Simulation summary

Crystal	Space group	Functional	Remark	Result	experimental value
trigonal TlCeCoF6 (thallium cerium cobalt fluoride)	P-31c, #163	r2SCAN+U	-	sizes of spin moments (with spin-orbit coupling, Ce) 0.93 μB; sizes of spin moments (with spin-orbit coupling, Co) 2.65 μB; net spin moment (with spin-orbit coupling) 3.99 μB per formula unit	-
monoclinic Zn4ZrTiO8 (zinc zirconium titanium oxide)	C2/m, #12	r²SCAN	-	elastic constant (C44) 48.0 GPa; elastic constant (C55) 72.4 GPa; elastic constant (C66) 63.3 GPa; elastic constant (C15) -34.6 GPa; elastic constant (C25) 18.2 GPa; elastic constant (C35) -31.7 GPa	-
Li4(BH4)(NH2)3	I213	r2SCAN + spin-orbit coupling	-	valence spin splitting 0.00 meV; conduction spin splitting 0.00 meV	-
tetragonal Mn5B3 (manganese boride)	I4/mcm, #140	r²SCAN	-	permittivity at 633 nm (ε1) 1.1; permittivity at 633 nm (ε2) 27	-
tetragonal V5Mo4Cr intermetallic	P4/mmm, #123	r²SCAN	-	colour CIELAB (L*) 81; colour CIELAB (a*) -2; colour CIELAB (b*) 2; colour CIELAB (C*) 3	-
CaY6S8	Fm-3m	r²SCAN	-	shear modulus 53.0 GPa; Young's modulus 131 GPa; Poisson ratio 0.24; density 4.09 g/cm³; hydrostatic bulk modulus 84.3 GPa; universal anisotropy index 0.95	-
tetragonal Au5InSb (gold indium antimonide)	P4/mmm, #123	r²SCAN	-	reflectance (450 nm) 68 %; reflectance (550 nm) 76 %; reflectance (633 nm) 79 %; reflectance (650 nm) 79 %	-
hexagonal Fe3Sn	-	r²SCAN	-	shear modulus 51.3 GPa; Young's modulus 134 GPa; Poisson ratio 0.31; density 8.38 g/cm³; hydrostatic bulk modulus 114 GPa; universal anisotropy index 0.30	-
orthorhombic LaSi3 (lanthanum silicide)	Cmcm, #63	r²SCAN	-	mean Bader charge (La) 1.39 e; mean Bader charge (Si) -0.46 e	-
triclinic C16H32CoN2O16P4	P-1, #2	r2SCAN+rVV10 shifted to the HSE06 gap	-	refractive index at long wavelengths 1.54; electronic permittivity 2.38; refractive index at 589 nm 1.56; birefringence at long wavelengths 0.117; birefringence at 589 nm 0.123; Abbe number 67	-
orthorhombic CeRuS3 (cerium ruthenium sulfide)	Pnma, #62	r²SCAN	-	energy above hull 88 meV/atom; cohesive energy 5.27 eV/atom; density 6.04 g/cm³	-
MgGaSn4	P21/c	r²SCAN	-	states at the Fermi level 0.43 per eV per atom	-
triclinic Rb2Ni(H2P2O7)2·2H2O	P-1, #2	r2SCAN+U	-	electron mass (at 4° from a) 19 m_e; electron mass (at 24° from the normal to the ab plane) 43 m_e	-
triclinic C18H13BrSe	P-1, #2	r2SCAN+rVV10	-	field gradient Vzz (Se) -57.9 ×10²¹ V/m²; field gradient's asymmetry (Se) 0.57; field gradient Vzz (Br) 73.3 ×10²¹ V/m²; field gradient's asymmetry (Br) 0.08; quadrupole coupling size (Br) 547 MHz; highest NQR line (Br) 274 MHz	-
monoclinic BiCuRuO5 (bismuth copper ruthenium oxide)	C2/c, #15	r2SCAN+U	-	quadrupole coupling size (Cu) 29.7 MHz; highest NQR line (Cu) 15.6 MHz; field gradient Vzz (Ru) 5.83 ×10²¹ V/m²; field gradient's asymmetry (Ru) 0.32; quadrupole coupling size (Ru) 64.9 MHz; highest NQR line (Ru) 19.1 MHz	-
orthorhombic K5Li2PrF10 (potassium lithium praseodymium fluoride)	Pnma, #62	HSE06	4f levels left out	calculated least direct gap 8.81 eV	-
triclinic C10H12N4O2SZn	P-1, #2	r2SCAN+rVV10	-	volume 10 Å³ per atom	-
rhombohedral Fr2TlMo3F12 (francium thallium molybdenum fluoride)	R-3m, #166	r2SCAN+U	-	nearest neighbours (Mo–F) 2.03 Å; nearest neighbours (Tl–F) 2.80 Å; nearest neighbours (Fr–F) 3.00 Å	-
monoclinic Fe3Ge2O8	P2_1/c, #14	r2SCAN+U shifted to the HSE06 gap	-	refractive index at 589 nm (at 23° from c) 1.78; refractive index at 589 nm (along b) 2.11; refractive index at 589 nm (at 51° from a) 2.17	-
orthorhombic V12RhSi3 (vanadium rhodium silicide)	Pmmm, #47	r²SCAN	-	energy of formation -0.5 eV per atom	-
monoclinic CoInGa2O6 (cobalt indium gallium oxide)	C2/c, #15	r2SCAN+U	-	Curie Weiss temperature -20 K	-
monoclinic InCl3 (indium chloride)	C2/m, #12	r2SCAN+rVV10	-	shear modulus 9.4 GPa; Young's modulus 24.0 GPa; Poisson ratio 0.27; density 3.49 g/cm³; hydrostatic bulk modulus 15.7 GPa; universal anisotropy index 1.3	density = 3.46 g/cm³ (298 K)
orthorhombic Lu2CoB6 (lutetium cobalt boride)	Pbam, #55	r²SCAN	-	unscreened plasma energy of free electrons 2.33 eV; least unscreened plasma energy over polarisations 1.68 eV; lowest plasmon 19.73 eV; sunlight absorbed by an opaque piece 53 %; daylight through a 10 nm film 29 %; width of hyperbolic range 0.00 eV	-
monoclinic C10H8MnO6	C2/c, #15	r2SCAN+rVV10 shifted to the HSE06 gap	-	refractive index at 589 nm (along b) 1.62; refractive index at 589 nm (at 17° from c) 1.78; refractive index at 589 nm (at 25° from a) 1.97	-